{"compound": "one Zn atom on free-standing monolayer 1T-HfS2 with two S vacancies, one in each face and as close as they can be", "system": "at the transition state for passing through", "method": "r2SCAN+rVV10", "nearest-neighbour Zn–S distance [Å]": 2.50}